Computed values

At the B3LYP-D4/C-PCM with no outer waters level, the dication [InI(H2O)5]²⁺ in water (octahedrally coordinated, singlet spin state) shows a bond distance d(O–H) for the H with the most positive atomic charge of 0.974 Å, a vibrational ZPE of 327.4 kJ mol⁻¹ and a coordination number of indium of 6. According to B3LYP-D4/C-PCM with no outer waters, aqueous [Ir(OH)2(H2O)4]²⁺ (octahedral, doublet) has a bond distance d(O–H) for the H with the most positive atomic charge of 0.977 Å, a vibrational ZPE of 348.1 kJ mol⁻¹ and a coordination number of iridium of 6. At the B3LYP-D4/C-PCM with no outer waters level, [Cu(CN)2(H2O)2]− in water (roughly seesaw, singlet, ligand bound by 2 C; ligand, in any protonation state: cyanide) shows a bond distance d(O–H) for the H with the most positive atomic charge of 0.970 Å, a vibrational ZPE of 158.2 kJ mol⁻¹ and a coordination number of copper of 4. At the B3LYP-D4/C-PCM with no outer waters level, aqueous [GaF3(H2O)3] (octahedral, singlet) shows a bond distance d(O–H) for the H with the most positive atomic charge of 0.973 Å, a vibrational ZPE of 209.2 kJ mol⁻¹ and a coordination number of gallium of 6. According to B3LYP-D4/C-PCM with no outer waters, [Ni(C2H2N3)(H2O)5]+ in water (octahedral, triplet, ligand bound by 1 ring N; ligand, in any protonation state: 1,2,3-triazole) has a bond distance d(O–H) for the H with the most positive atomic charge of 0.971 Å, a vibrational ZPE of 454.7 kJ mol⁻¹ and a coordination number of nickel of 6. At the B3LYP-D4/C-PCM with no outer waters level, [Ge(C4H4O6)(OH)3(H2O)]− in water (distorted octahedral, singlet, ligand bound by 1 alcohol O and 1 carboxyl O, protonated at alcohol O and carboxyl O; ligand, in any protonation state: L-tartrate) shows a bond distance d(O–H) for the H with the most positive atomic charge of 0.970 Å, a vibrational ZPE of 414.4 kJ mol⁻¹ and a coordination number of germanium of 6. At the B3LYP-D4/C-PCM with no outer waters level, [Pt(C2O4)(H2O)2] in water (square planar, singlet, ligand bound by 2 carboxyl O; ligand, in any protonation state: oxalate) shows a bond distance d(O–H) for the H with the most positive atomic charge of 0.975 Å, a vibrational ZPE of 205.2 kJ mol⁻¹ and a coordination number of platinum of 4. At the B3LYP-D4/C-PCM with no outer waters level, [Ru(C6H5O7)(H2O)3] in water (octahedral, doublet, ligand bound by 1 alcohol O and 2 carboxyl O, protonated at carboxyl O; ligand, in any protonation state: citrate) shows a bond distance d(O–H) for the H with the most positive atomic charge of 0.972 Å, a vibrational ZPE of 511.7 kJ mol⁻¹ and a coordination number of ruthenium of 6. At the B3LYP-D4/C-PCM with no outer waters level, [VO(C6H5O2)(OH)(H2O)2]+ in water (distorted octahedral, singlet, ligand bound by 1 phenolic O and 1 phenolic OH, protonated at coordinated phenolic O; ligand, in any protonation state: catecholate) shows a bond distance d(O–H) for the H with the most positive atomic charge of 0.973 Å, a vibrational ZPE of 437.6 kJ mol⁻¹ and a coordination number of vanadium of 6. According to B3LYP-D4/C-PCM with no outer waters, the dication [Ni(NH2OH)(H2O)5]²⁺ in water (octahedral, triplet, ligand bound by 1 amine N, protonated at O on N; ligand, in any protonation state: hydroxylamine) has a bond distance d(O–H) for the H with the most positive atomic charge of 0.972 Å, a vibrational ZPE of 439.4 kJ mol⁻¹ and a coordination number of nickel of 6. According to B3LYP-D4/C-PCM with no outer waters, [BiCl2(OH)(H2O)2] in water (distorted square-based pyramidal, singlet spin state) has a bond distance d(O–H) for the H with the most positive atomic charge of 0.972 Å, a vibrational ZPE of 160.0 kJ mol⁻¹ and a coordination number of bismuth of 5. According to B3LYP-D4/C-PCM with no outer waters, aqueous [Sn(C6H6O7)(OH)2(H2O)2] (distorted octahedral, singlet, ligand bound by 1 alcohol O and 1 carboxyl O, protonated at carboxyl O ×2; ligand, in any protonation state: citrate) has a bond distance d(O–H) for the H with the most positive atomic charge of 0.975 Å, a vibrational ZPE of 545.3 kJ mol⁻¹ and a coordination number of tin of 6. At the B3LYP-D4/C-PCM with no outer waters level, aqueous [Fe(HCO3)(OH)(H2O)4]⁺ (octahedral, sextet, ligand bound by 1 O, protonated at O; ligand, in any protonation state: carbonate) shows a bond distance d(O–H) for the H with the most positive atomic charge of 0.972 Å, a vibrational ZPE of 369.6 kJ mol⁻¹ and a coordination number of iron of 6. According to B3LYP-D4/C-PCM with no outer waters, [TaO(OH)3(H2O)2] in water (S = 0 state in a distorted octahedral environment) has a bond distance d(O–H) for the H with the most positive atomic charge of 0.971 Å, a vibrational ZPE of 237.2 kJ mol⁻¹ and a coordination number of tantalum of 6. At the B3LYP-D4/C-PCM with no outer waters level, aqueous [TiO(C2H6O7P2)(H2O)3] (distorted octahedral, singlet, ligand bound by 2 phosphoryl O, protonated at alcohol O and phosphoryl O ×2; ligand, in any protonation state: 1-hydroxyethane-1,1-diphosphonate) shows a bond distance d(O–H) for the H with the most positive atomic charge of 0.971 Å, a vibrational ZPE of 489.9 kJ mol⁻¹ and a coordination number of titanium of 6. At the B3LYP-D4/C-PCM with no outer waters level, aqueous [Pb(NH2OH)2(H2O)3]²⁺ (roughly square pyramidal, singlet, ligand bound by 1 O on N and 1 amine N, protonated at O on N and amine N; ligand, in any protonation state: hydroxylamine) shows a bond distance d(O–H) for the H with the most positive atomic charge of 0.971 Å, a vibrational ZPE of 413.4 kJ mol⁻¹ and a coordination number of lead of 5. At the B3LYP-D4/C-PCM with no outer waters level, the dication [Ir(OH)(H2O)5]²⁺ in water (octahedrally coordinated, singlet spin state) shows a bond distance d(O–H) for the H with the most positive atomic charge of 0.975 Å, a vibrational ZPE of 375.2 kJ mol⁻¹ and a coordination number of iridium of 6. At the B3LYP-D4/C-PCM with no outer waters level, aqueous HSO3⁻ (singlet, protonated at O; ligand, in any protonation state: sulfite) shows a bond distance d(O–H) for the H with the most positive atomic charge of 0.974 Å and a vibrational ZPE of 53.7 kJ mol⁻¹. At the B3LYP-D4/C-PCM with no outer waters level, [Si(H3SiO4)2(OH)2] in water (tetrahedral, singlet, ligand bound by 2 O, protonated at O ×6; ligand, in any protonation state: silicate) shows a bond distance d(O–H) for the H with the most positive atomic charge of 0.970 Å, a vibrational ZPE of 332.7 kJ mol⁻¹ and a coordination number of silicon of 4. According to B3LYP-D4/C-PCM with no outer waters, aqueous [Ru(OH)5(H2O)]⁻ (octahedral, triplet) has a bond distance d(O–H) for the H with the most positive atomic charge of 0.973 Å, a vibrational ZPE of 239.0 kJ mol⁻¹ and a coordination number of ruthenium of 6. According to B3LYP-D4/C-PCM with no outer waters, [MoO(HO2)(O2)2(H2O)]− in water (roughly pentagonal bipyramidal, singlet, ligand bound by 5 O, protonated at O; ligand, in any protonation state: peroxide) has a bond distance d(O–H) for the H with the most positive atomic charge of 0.970 Å, a vibrational ZPE of 145.9 kJ mol⁻¹ and a coordination number of molybdenum of 7. At the B3LYP-D4/C-PCM with no outer waters level, aqueous [Ba(C3H2O4)(H2O)6] (distorted dodecahedral, singlet, ligand bound by 2 carboxyl O; ligand, in any protonation state: malonate) shows a bond distance d(O–H) for the H with the most positive atomic charge of 0.970 Å, a vibrational ZPE of 504.8 kJ mol⁻¹ and a coordination number of barium of 8. At the B3LYP-D4/C-PCM with no outer waters level, [Ru(NO3)(OH)(H2O)4]+ in water (octahedral, doublet, ligand bound by 1 O; ligand, in any protonation state: nitrate) (remark: a structure keeps a stray imaginary mode) shows a bond distance d(O–H) for the H with the most positive atomic charge of 0.974 Å, a vibrational ZPE of 348.4 kJ mol⁻¹ and a coordination number of ruthenium of 6. According to B3LYP-D4/C-PCM with no outer waters, [Bi(OH)4]− in water (see-saw coordination, S = 0 state) has a bond distance d(O–H) for the H with the most positive atomic charge of 0.971 Å, a vibrational ZPE of 126.7 kJ mol⁻¹ and a coordination number of bismuth of 4.